Computed values

rutile stannic oxide (space group P4_2/mnm, no. 136), Ni-for-Sn substitution, charge -2, spin 1, about D2h symmetry, nucleus: Ni with 6 O at 2.08 to 2.09 Å, part of the defect and with the most spin by DD-PBE0 on HSE06 geometries (remark: transition-metal guests' couplings missed their lab check; the orbital term is left out, and may be large) -> b(⁶¹Ni) (A∥ = a_iso + 2b) -3.80 MHz
zinc-blende Si0.5Ge0.5 (space group F-43m, no. 216), Ni-for-Si substitution, an ordered alloy, charge -2, spin 1, about C3v symmetry, nucleus: Ni with 4 Ge at 2.33 Å, part of the defect and with the most spin by r²SCAN on HSE06 geometries (remark: transition-metal guests' couplings missed their lab check; the orbital term is left out, and may be large) -> b(⁶¹Ni) (A∥ = a_iso + 2b) 11.5 MHz